First-principles data

Within WC, titanium nitride (TiN) (Fm-3m) (keeping the ZrN lattice) is found to have a density of electronic states g(E) within roughly 0.2 eV on either side of the Fermi level of 0.579 states/eV per atom and a Fermi velocity averaged over the Fermi surface of 5.520 10⁵ m/s.
Within DFT (PBEsol), PbGe (P63mc) is found to have a density of electronic states g(E) within roughly 0.2 eV on either side of the Fermi level of 0.165 states/eV per atom.
Within RPBE, NiCuAl6 (P-6m2) is found to have a density of electronic states g(E) within roughly 0.2 eV on either side of the Fermi level of 0.516 states/eV per atom.
Within PBE+SOC, PbNbCSn (P3m1) (at a pressure of 2 GPa) is found to have a density of electronic states g(E) within roughly 0.2 eV on either side of the Fermi level of 0.650 states/eV per atom and a Fermi velocity averaged over the Fermi surface of 3.697 10⁵ m/s.
Within PBE+D3(BJ), WVSSe3 (P3m1) is found to have a density of electronic states g(E) within roughly 0.2 eV on either side of the Fermi level of 0.219 states/eV per atom, a spin polarisation of the electronic states near the Fermi level of -23.23 % and a maximum atom-resolved spin moment of 0.804 μ_B.
Within vdW-DF2, TiNiCu (I4mm) is found to have a density of electronic states g(E) within roughly 0.2 eV on either side of the Fermi level of 0.535 states/eV per atom and a Fermi velocity averaged over the Fermi surface of 3.313 10⁵ m/s.
PdTeSe (P3m1) was studied in optB88-vdW, where its density of electronic states g(E) within roughly 0.2 eV on either side of the Fermi level equals 0.459 states/eV per atom and its Fermi velocity averaged over the Fermi surface equals 5.506 10⁵ m/s.
Within DFT-LDA, NbMoSe3Te (P3m1) (-1% biaxial strain in the (0001) plane) is found to have a density of electronic states g(E) within roughly 0.2 eV on either side of the Fermi level of 0.661 states/eV per atom.
the cadmium sodium oxide CdNaO2 (P4/mmm) was studied in rSCAN, where its density of electronic states g(E) within roughly 0.2 eV on either side of the Fermi level equals 0.950 states/eV per atom and its Fermi velocity averaged over the Fermi surface equals 1.987 10⁵ m/s.
Within DFT (PBE), K2NiF4-type La2CoO4 (under uniaxial strain of -1% in the [100] direction) is found to have a density of electronic states g(E) within roughly 0.2 eV on either side of the Fermi level of 0.450 states/eV per atom, a spin polarisation of the electronic states near the Fermi level of -66.25 % and a maximum atom-resolved spin moment of 1.754 μ_B. Measurements on unstrained La2CoO4 (Cmce) find an ordered moment of 2.9 μB (for Co).
Within DFT (PBE), NbCr2Si6 (C222) (-1% biaxial strain in the (001) plane) is found to have a density of electronic states g(E) within roughly 0.2 eV on either side of the Fermi level of 0.457 states/eV per atom, a strain energy of 3.464 meV/atom and a half-trace of the in-plane stress tensor (compression negative) of -4.095 GPa.
CuAl3 (C2/m) was studied in DFT (PBEsol), where its density of electronic states g(E) within roughly 0.2 eV on either side of the Fermi level equals 0.338 states/eV per atom, its Fermi velocity averaged over the Fermi surface equals 11.01 10⁵ m/s, its arithmetic mean of the Voigt and Reuss shear moduli equals 40.40 GPa, its Young's modulus E in the Hill approximation equals 106.8 GPa, its ν (Hill average) equals 0.322 and its isotropic aggregate V_P equals 6.143 km/s.
Within DFT (PBE), TaWCo6 (P4/mmm) (-3.6% biaxial strain in the (001) plane, other dimensions held) is found to have a density of electronic states g(E) within roughly 0.2 eV on either side of the Fermi level of 0.835 states/eV per atom.
Within LDA (VWN), ordered InP0.5Sb0.5 (R3m) (+2% (0001) biaxial strain) (remark: doubtful) is found to have a density of electronic states g(E) within roughly 0.2 eV on either side of the Fermi level of 0.076 states/eV per atom.
Within DFT-LDA, the tin arsenide Sn3As2 (Pn-3m) (remark: doubtful: the k-mesh, or the interpolation on it, may be too coarse) is found to have a density of electronic states g(E) within roughly 0.2 eV on either side of the Fermi level of 0.263 states/eV per atom.
the zirconium titanium vanadium silicide ZrTi2VSi4 (Pmmm) (+1.5% shear deformation between [100] and [010]) was studied in DFT (PBE), where its density of electronic states g(E) within roughly 0.2 eV on either side of the Fermi level equals 0.563 states/eV per atom.
Within r2SCAN meta-GGA, ordered CoNiGe0.5Si1.5 (Pm) is found to have a density of electronic states g(E) within roughly 0.2 eV on either side of the Fermi level of 0.339 states/eV per atom.
Mn2NCl (P3m1) (ferromagnetic order) was studied in DFT (PBE), where its density of electronic states g(E) within roughly 0.2 eV on either side of the Fermi level equals 0.556 states/eV per atom, its Fermi velocity averaged over the Fermi surface equals 1.967 10⁵ m/s, its spin polarisation of the electronic states near the Fermi level equals 22.52 % and its maximum atom-resolved spin moment equals 3.270 μ_B.
Within DFT (PBE), ZrS (P63/mmc) is found to have a density of electronic states g(E) within roughly 0.2 eV on either side of the Fermi level of 0.418 states/eV per atom.
Within rev-vdW-DF2, TaMoSe2Te2 (P3m1) (+1.6% (0001) biaxial strain) is found to have a density of electronic states g(E) within roughly 0.2 eV on either side of the Fermi level of 0.524 states/eV per atom, a strain energy of 5.939 meV/atom and a half-trace of the in-plane stress tensor (compression negative) of 2.543 GPa.
Within DFT (PBEsol), Ti2CrN3 (Immm) (+1.6% biaxial strain in the (001) plane) is found to have a density of electronic states g(E) within roughly 0.2 eV on either side of the Fermi level of 0.393 states/eV per atom, a spin polarisation of the electronic states near the Fermi level of -16.44 %, a maximum atom-resolved spin moment of 2.013 μ_B, a strain energy of 7.384 meV/atom and a half-trace of the in-plane stress tensor (compression negative) of 8.677 GPa.
the tantalum tin selenide TaSnSe4 (P2/m) (keeping the TaSnS4 lattice) was studied in rev-vdW-DF2, where its density of electronic states g(E) within roughly 0.2 eV on either side of the Fermi level equals 0.388 states/eV per atom.
Within LAK, CuSbBiS (P4/nmm) (at 3 GPa) is found to have a density of electronic states g(E) within roughly 0.2 eV on either side of the Fermi level of 0.411 states/eV per atom.
BaSrRu2O6 (Imm2) (at 5 GPa) was studied in r2SCAN meta-GGA, where its density of electronic states g(E) within roughly 0.2 eV on either side of the Fermi level equals 0.239 states/eV per atom, its spin polarisation of the electronic states near the Fermi level equals -91.96 % and its maximum atom-resolved spin moment equals 1.406 μ_B.